Calculated properties

amorphous SiC:H with a hydrogen content of 42 at.% (simulation cell Si$_{40}$C$_{44}$H$_{60}$), reaction Si-H + CH3OH → Si-OCH3 + H2 of one molecule with one Si-H bond, at one 1.5 Å bond picked for a low transition state and for a low product, with the attacked Si bonded to 1 H and 3 C, and the leaving H to 1 Si, at the transition state / r2SCAN+rVV10 (remark: the glass is a bond-switching model) / partial-Hessian imaginary frequency (remaining host atoms fixed) 1000 cm^-1 / Si–H distance for the scissile bond (attacked to departing atom) 1.73 Å / Si–O_mol distance at the attacked Si 1.93 Å / interatomic distance between the reacting molecule's O and the migrating H 1.15 Å / distance d between the departing hydrogen and the hydrogen being transferred 1.06 Å